## gaseous SnF4(py), name: tetrafluoro(pyridine)tin
G0W0@ωB97X-D3(BJ)//ωB97X-D3(BJ) results
remark: not checked against measurements
binding energy of occupied level 8 (counted from the highest, with levels of like energy grouped): 14.7 eV
binding energy of occupied level 9 (counted from the highest, with levels of like energy grouped): 14.8 eV
binding energy of occupied level 10 (counted from the highest, with levels of like energy grouped): 15.6 eV
binding energy of occupied level 11 (counted from the highest, with levels of like energy grouped): 15.7 eV
binding energy of occupied level 12 (counted from the highest, with levels of like energy grouped): 16.1 eV
binding energy of occupied level 13 (counted from the highest, with levels of like energy grouped): 16.4 eV

## gaseous InCl3(CO), name: carbonyltrichloroindium
G0W0@ωB97X-D3(BJ)//ωB97X-D3(BJ) results
remark: not checked against measurements
binding energy of occupied level 8 (counted from the highest, with levels of like energy grouped): 21.3 eV
binding energy of occupied level 9 (counted from the highest, with levels of like energy grouped): 24.2 eV
binding energy of occupied level 10 (counted from the highest, with levels of like energy grouped): 24.9 eV
binding energy of occupied level 11 (counted from the highest, with levels of like energy grouped): 26.2 eV
binding energy of occupied level 12 (counted from the highest, with levels of like energy grouped): 26.5 eV
binding energy of occupied level 13 (counted from the highest, with levels of like energy grouped): 37.6 eV

## gaseous ZnBrI, name: bromoiodozinc
G0W0@ωB97X-D3(BJ)//ωB97X-D3(BJ) results
remark: not checked against measurements
binding energy of occupied level 8 (counted from the highest, with levels of like energy grouped): 24.1 eV

## gaseous SbMe2(NEtMe), name: (ethylmethylamido)dimethylantimony
G0W0@ωB97X-D3(BJ)//ωB97X-D3(BJ) results
remark: not checked against measurements
binding energy of occupied level 8 (counted from the highest, with levels of like energy grouped): 14.1 eV
binding energy of occupied level 9 (counted from the highest, with levels of like energy grouped): 14.3 eV
binding energy of occupied level 10 (counted from the highest, with levels of like energy grouped): 14.8 eV
binding energy of occupied level 11 (counted from the highest, with levels of like energy grouped): 15.4 eV
binding energy of occupied level 12 (counted from the highest, with levels of like energy grouped): 15.5 eV
binding energy of occupied level 13 (counted from the highest, with levels of like energy grouped): 17.0 eV